DFT results

Within r2SCAN+rVV10, a slab model of the orthorhombic Pca21 Hf0.5Zr0.5O2 (011) surface (free-standing, 8 cation layers) (polarization along the c axis, alternating Hf/Zr layers, bare surfaces) (remark: not checked against measurements; it may have no barrier to the lower form; only metastable) is found to have a difference in vacuum energy level, positively poled face minus negatively poled face of -1.74 eV. a slab model of the orthorhombic Pca21 HfO2 (001) surface (free-standing, 6 cation layers) (bulk polarization along c, 1×2 supercell, F⁻ bound to the positive termination and F in place of O on the negative one, 3 of each per 52 Å² cell) was studied in LDA on r2SCAN+rVV10 geometries (remark: not checked against measurements; it may have no barrier to the lower form; only metastable), where its difference in vacuum energy level, positively poled face minus negatively poled face equals -0.16 eV.